Calculated properties

At the r²SCAN+rVV10 level, a Sb atom (in ClSb; bonded to Cl, and to O of the surface) of the adsorbed product of the step O-SbCl2* + H → O-SbCl* + HCl (earlier: SbCl3 binds at O-H and loses Cl as HCl) on α-cristobalite SiO₂ (101) with silanol number αOH = 4.9 nm⁻² (single silanols) (adsorbate coverage of 0.61 per nm²) (remark: the product may have lower forms) shows a bond length Sb-Cl of 2.41 Å, a bond length Sb-O (to the surface) of 1.94 Å and a height above the adsorbate-free surface's top heavy atom of 1.3 Å.